Computed values

According to HSE06+D3(BJ), TaV3S4Se4 in P3m1 (remark: doubtful) has a volume of 18 A^3/atom. At the rVV10 level, Tl2Pb2S3 in C2/m ((001) in-plane biaxial strain of +2%, no out-of-plane cell relaxation) shows a computed min. direct gap of 0.844 eV. According to MACE-MPA-0 (machine-learned potential), Ag2Zn in I4/mmm (+2.4% biaxial strain in the (100) plane) (remark: doubtful: it relaxed to a cell whose proportions differ from the given one's by over 8%) has a volume of 17 A^3/atom. At the MS-B86bl level, Mg2ScPd2 in C2/m shows a N(E) within ~0.2 eV of E_F of 0.487 states/eV per atom. At the r2SCAN meta-GGA level, Zr3TaC2N2 in R-3m (ε_biax = +1.5% in the (0001) plane) shows a softest optical mode frequency at q = 0 (negative if unstable) of 109.0 cm^-1. At the DFT (PBEsol) level, W3Mo3SnGe in R3 (at the lattice parameters of Nb3Mo3SnGe) shows a 300 K lattice-scattering resistivity in the basal plane of 21.68 μΩ cm, a c-axis electron-phonon resistivity at 300 K of 21.57 μΩ cm, an electron-phonon interaction constant lambda of 0.483 and a mean free path of electrons at 300 K of 5.296 nm. At the DFT-LDA level, NbRhCoZn in I-4m2 (at 20 GPa) shows a computed band-gap energy of 0.0 eV. According to Vashishta (force field), WZ InP (uniaxially strained by +0.75% along [1-100]) has a softest optical mode frequency at q = 0 (negative if unstable) of 75.99 cm^-1.